Simulation summary

| Compound | Space group | Method | Remark | Result |
|---|---|---|---|---|
| KClF₂ | R3̄m, rhombohedral | r2SCAN+D4 | doubtful | hole mass (harmonic mean over directions) 3.297 m_e |
| Mg₅S₃Te₂ | Imm2, orthorhombic | revTPSS | - | hole mass (harmonic mean over directions) 0.590 m_e |
| Cd₃AsBr₃ | Pm, monoclinic | OFR2 | - | hole mass (harmonic mean over directions) 0.258 m_e |
| K₃GaP₂O₈ | C2/m, monoclinic | PBEsol | doubtful | hole mass (harmonic mean over directions) 1.935 m_e |
| Mg₂CdHgZnS₅ | Cm, monoclinic | HSE06 | doubtful | hole mass (harmonic mean over directions) 0.553 m_e |
| PbCd₃S₄ | I4̄2m, tetragonal | LDA | - | hole mass (harmonic mean over directions) 0.965 m_e |
| MgTl2SiS4 | I-42m | r²SCAN | - | hole mass (harmonic mean over directions) 0.719 m_e |
| AsSeI | P2₁/m, monoclinic | LDA | doubtful | hole mass (harmonic mean over directions) 0.574 m_e |
| SrMg₄O₅ | C2/m, monoclinic | LDA | - | hole mass (harmonic mean over directions) 0.907 m_e |
| SnGeSSe | Pmn21 | vdW-DF3-opt1 | - | hole mass (harmonic mean over directions) 0.348 m_e |
| WMo2S5Te | Cm | SCAN+rVV10 | - | hole mass (harmonic mean over directions) 0.898 m_e |
| InGaBP₃ | P6₃mc, hexagonal | GAM | doubtful: the gap is so narrow that the bands may be inverted | hole mass (harmonic mean over directions) 0.319 m_e |
| InPOS₃ | P1, triclinic | LDA | doubtful | hole mass (harmonic mean over directions) 1.106 m_e |
| Rb₃TaSeTe₃ | R3m, rhombohedral | N12 | - | hole mass (harmonic mean over directions) 0.891 m_e |
| NaRb₂TlBr₆ | R3̄, rhombohedral | r²SCAN | doubtful | hole mass (harmonic mean over directions) 2.254 m_e |
| Al₄GaN₅ | Immm, orthorhombic | PBEsol | - | hole mass (harmonic mean over directions) 0.670 m_e; shear modulus (Hill average) 207.3 GPa; Young's modulus (Hill average) 490.4 GPa; Poisson's ratio (Hill average) 0.183; longitudinal speed of sound in a polycrystal 10.51 km/s |
| Li₂HgTe₂ | I4/mmm, tetragonal | rMGGAC | - | hole mass (harmonic mean over directions) 0.526 m_e; median energy of the optical transitions 5.148 eV |
| HgMg₃TeSe₃ | R3m, rhombohedral | LDA | - | hole mass (harmonic mean over directions) 0.290 m_e |
| KLuRuH₆ | F4̄3m, cubic | PBEsol+SOC | doubtful | hole mass (harmonic mean over directions) 6.063 m_e |
| LiBiF6 | P312 | HISS | doubtful | hole mass (harmonic mean over directions) 3.340 m_e |
| H₂InBr₅ | P1, triclinic | LDA | - | hole mass (harmonic mean over directions) 1.337 m_e |
| BaMgTe₂ | Pnma, orthorhombic | r²SCAN | - | hole mass (harmonic mean over directions) 0.537 m_e; highest zone-centre vibration of the computed cell 284.4 cm⁻¹ |
| Rb₂H₂Se | C2/c, monoclinic | AM05 | doubtful | hole mass (harmonic mean over directions) 3.050 m_e |
| As₄O₅ | P2₁/m, monoclinic | rVV10 | doubtful | hole mass (harmonic mean over directions) 1.745 m_e |
| Pb₃CdSTe₃ | R3m, rhombohedral | MS2 | - | hole mass (harmonic mean over directions) 0.307 m_e |
| Rb₂CdCl₂Br₂ | I4/mmm, tetragonal | HSE06 | doubtful | hole mass (harmonic mean over directions) 3.930 m_e |
| MgGeS2 | P63mc | SCAN+rVV10 | - | hole mass (harmonic mean over directions) 0.872 m_e |
| Sn2PtS6 | P-3m1 | rVV10 | - | hole mass (harmonic mean over directions) 1.732 m_e; shear modulus (Hill average) 24.11 GPa; Young's modulus (Hill average) 60.70 GPa; elastic constant C11 138.7 GPa; elastic constant C12 40.07 GPa |
| zinc metastannate (ZnSnO₃) | C2/m, monoclinic | rVV10 | doubtful | hole mass (harmonic mean over directions) 2.460 m_e |
| Au2Al2SeS3 | C2 | optB88-vdW+U | - | hole mass (harmonic mean over directions) 0.804 m_e |
| MgHgS2 | Cm | LDA | doubtful | hole mass (harmonic mean over directions) 0.904 m_e |
| Mg₂Cd₂Zn₂TeSe₅ | Pm, monoclinic | PBEsol | - | hole mass (harmonic mean over directions) 0.351 m_e; shear modulus (Hill average) 16.43 GPa; Young's modulus (Hill average) 44.46 GPa; highest zone-centre vibration of the computed cell 304.7 cm⁻¹; energy of mixing from MgCdZnTe3 and MgCdZnSe3 in the R3m structure 31.44 meV/atom; Poisson's ratio (Hill average) 0.353 |